Computed values

elementary step CH₃N(CH₂)CH₂* + O* → CH₃N(CH)CH₂* + OH* on Mo(110); harmonic transition-state theory on rev-vdW-DF2 (remark: this method missed its lab check on barriers); log10 k_fwd (s⁻¹ per site, unit coverages) at 200 °C 0.0; log10 k_fwd (s⁻¹ per site, unit coverages) at 300 °C 2.2; log10 k_fwd (s⁻¹ per site, unit coverages) at 400 °C 3.8; log10 of the backward rate constant in site⁻¹ s⁻¹ at 300 °C and unit coverages 8.4
elementary step NH₃* + O* → NH₂* + OH* on Ru(0001); harmonic transition-state theory on optB88-vdW//rev-vdW-DF2 (remark: the same calculation in rev-vdW-DF2 missed its lab check on barriers); log10 k_fwd (s⁻¹ per site, unit coverages) at 200 °C 1.1; log10 k_fwd (s⁻¹ per site, unit coverages) at 300 °C 3.1; log10 k_fwd (s⁻¹ per site, unit coverages) at 400 °C 4.5; log10 of the backward rate constant in site⁻¹ s⁻¹ at 300 °C and unit coverages 8.3